DFT results

Task: estimate the r²SCAN result for Y3AgN [Imma].
Answer: B0 91 GPa

Task: estimate the r²SCAN result for Ba₄TeSCl₄ [Pmn2₁, no. 31] (non-spin-polarized).
Answer: V/N 34 Å3/atom

Q: What does r²SCAN give for the V_Zn⁰ defect in ZnCu₂SiTeSe₃ [Cm, no. 8]?
A: The ΔM_tot per vacancy is 0.00 μB.

Q: What does r²SCAN give for the ZrNF(100) surface [P2₁/c, no. 14]?
A: The ionisation energy is 5.6 eV.

Q: What does r²SCAN give for the Cu3Au-type Ir₃V(221) surface?
A: The E_vac − EF is 4.9 eV.

Q: What does GGA-PBEsol give for Mn₄BaRbAs₄ [P4/mmm, no. 123] (compare: elements)?
A: The V0 (PBEsol) is 21.33 Å3/atom, the energy of formation ΔEf (GGA-PBEsol) is -0.436 eV atom⁻¹ and the maximum local magnetic moment (PBEsol) is 2.85 μB.

Q: What does r²SCAN+rVV10 give for Cs2AuBr5 [I4mm]?
A: The V/N is 37 Å3/atom.

Task: estimate the r²SCAN result for RuCo₂Dy₅ [I4/mcm, no. 140].
Answer: B0 72 GPa